Calculated properties

| compound | symmetry | method | remark | ΔH_mix relative to SiGe (P-6m2) and SiSn (P-6m2) [meV atom⁻¹] |
|---|---|---|---|---|
| Si6SnGe5 | P31m, #157 | DFT (PBE) | doubtful: it includes the strain energy of another functional's geometry | 9.655 |